MgCoSnO4 (space group Imma)
functional: r2SCAN
shear modulus G: 69 GPa
Young's modulus: 180 GPa

tetragonal PbSc4S3 (space group #139)
functional: r²SCAN+rVV10
shear modulus G: 56 GPa
Young's modulus: 139 GPa

tetragonal Ni8Pd (space group #139)
functional: r2SCAN
shear modulus G: 99 GPa
Young's modulus: 257 GPa

antiperovskite Ca3SnO (space group Pm-3m)
functional: r²SCAN+rVV10
shear modulus G: 53 GPa
Young's modulus: 124 GPa

orthorhombic ScZr5Cu2Ga2Si7S2 (space group #59)
functional: LDA
shear modulus G: 86 GPa
Young's modulus: 211 GPa

monoclinic MnReO5 (space group #14)
functional: r2SCAN
shear modulus G: 66 GPa
Young's modulus: 161 GPa

MnAl2O5 (space group Cc)
functional: r2SCAN
shear modulus G: 137 GPa
Young's modulus: 344 GPa

Sr3AlHfTaO9 (space group P3m1)
functional: r2SCAN
shear modulus G: 107 GPa
Young's modulus: 268 GPa

tetragonal TiMnFe4Si2 (space group #123)
functional: r2SCAN
shear modulus G: 146 GPa
Young's modulus: 366 GPa

MgAlSbTe (space group Pc)
functional: r²SCAN+rVV10
shear modulus G: 20 GPa
Young's modulus: 53 GPa

triclinic ErMo15C8 (space group #1)
functional: PBEsol
shear modulus G: 148 GPa
Young's modulus: 379 GPa

rhombohedral Ba2NbVRe2O14 (space group #146)
functional: r2SCAN
shear modulus G: 24 GPa
Young's modulus: 65 GPa

orthorhombic CuTaS3 (space group #62)
functional: r2SCAN
shear modulus G: 28 GPa
Young's modulus: 71 GPa

cubic LiRhAl2 (space group #225)
functional: LDA
shear modulus G: 67 GPa
Young's modulus: 173 GPa

LaMg2Si2 (space group P4/mmm)
functional: r2SCAN
shear modulus G: 54 GPa
Young's modulus: 128 GPa

orthorhombic Ta2BN (space group #63)
functional: r2SCAN
shear modulus G: 197 GPa
Young's modulus: 492 GPa

hexagonal LiCoP (space group #189)
functional: r²SCAN+rVV10
shear modulus G: 75 GPa
Young's modulus: 190 GPa

monoclinic AgZnBeAlTe4 (space group #7)
functional: r²SCAN+rVV10
shear modulus G: 24 GPa
Young's modulus: 62 GPa

rhombohedral Li4IrPtGa2 (space group #160)
functional: r2SCAN
shear modulus G: 38.2 GPa
Young's modulus: 101 GPa

orthorhombic Al4Ge3Sb4SiO24 (space group #25)
functional: r²SCAN+rVV10
shear modulus G: 145 GPa
Young's modulus: 363 GPa

triclinic Rb3TlCu2Nb2O2Te6 (space group #2)
functional: r2SCAN
shear modulus G: 6 GPa
Young's modulus: 15 GPa

MoIrPt7 (space group Fmm2)
functional: r2SCAN
shear modulus G: 96 GPa
Young's modulus: 259 GPa

monoclinic BaTi15C12O6 (space group #12)
functional: r2SCAN
shear modulus G: 84 GPa
Young's modulus: 215 GPa

tetragonal SrCa2AlO4F (space group #140)
functional: r2SCAN
shear modulus G: 76 GPa
Young's modulus: 187 GPa